DFT results

| Formula | Symmetry | Case | Method | Remark | Result | expt. |
|---|---|---|---|---|---|---|
| Cu3ZnFe8O16 (copper zinc iron oxide) | P1 | - | r²SCAN+U | - | bulk modulus B 186 GPa | - |
| Ni12Al11Si (nickel aluminum silicide) | P3 | (11-21) slab, spin polarization neglected | DFT-r2SCAN | - | surface energy per unit area 2.25 J/m² | - |
| Zr3In2B4 (zirconium indium boride) | P-3m1 | - | DFT-r2SCAN | - | average volume per atom 14.6 Å³/atom | - |
| Sr3Sc3Sb4 (strontium scandium antimonide) | C2/m | - | DFT-r2SCAN | the magnetic order is undecided | largest local moment 0.57 Bohr magnetons; magnetisation μ_0M 0.04 T; magnitude of the spin polarisation P at the Fermi energy 87 %; energy by which FM order is favored over the best competing order 0.0 meV per magnetic atom | - |
| ZrP2O5F4 | P2_1/m | - | diffusion Monte Carlo on cohesion (with LDA's fixed nodes, against r²SCAN+rVV10) | - | DMC correction to E_coh -0.01 eV/atom | - |
| Al2S3 (aluminum sulfide) | R3m | spin polarization neglected | r²SCAN+rVV10 | - | mass per unit volume 2.56 g/cm³; E_coh 4.58 eV/atom | Al2S3 (P61): cohesive energy 4.59 eV per atom (heats of formation); Al2S3 (wurtzite, P63mc): density 2.55 g/cm³ |
| CdSb4S4 | P-3m1 | - | r²SCAN+D4 | - | bulk modulus B 31 GPa | - |
| NiPd2Se (nickel palladium selenide) | Cmcm | - | DFT-r2SCAN | - | average volume per atom 15.0 Å³/atom | - |